Computed values

crystal & symmetry & system & theory & (PF/τ)_max (300 K) [×10¹⁰ W/(m K² s)] & (PF/τ)_max (600 K) [×10¹⁰ W/(m K² s)] & (PF/τ)_max (900 K) [×10¹⁰ W/(m K² s)] \\
\hline
Sr₅As₄ & Cmce & mobile holes (h⁺) & HSE06 with spin–orbit coupling & 7.1 & 13 & 16 \\
BiGaO3 & Pcca & holes & HSE06 with spin–orbit coupling & 14 & 31 & 41 \\